| formula | symmetry | functional | D(EF) [per eV per atom] |
|---|---|---|---|
| Ca2Pd3Si5 | Ibam, No. 72 | DFT (r2SCAN) | 0.30 |
| Cu3CoCr8Se16 | P-4m2, No. 115 | DFT (r2SCAN) | 0.35 |
| CaScPd | P4/nmm | DFT (r2SCAN) | 0.99 |
| Fe4Pd3Pt2 | C2/m | DFT (r2SCAN) | 0.68 |
| ZnGaAl | I4mm, No. 107 | DFT (r2SCAN) | 0.33 |
| Zr5P2Te4 | R-3m, No. 166 | r2SCAN+rVV10 | 0.27 |
| Pu2H3Cl | P-3m1, No. 164 | DFT (r2SCAN) | 0.57 |
| VMnNiPt | Pmmm, No. 47 | DFT (r2SCAN) | 0.47 |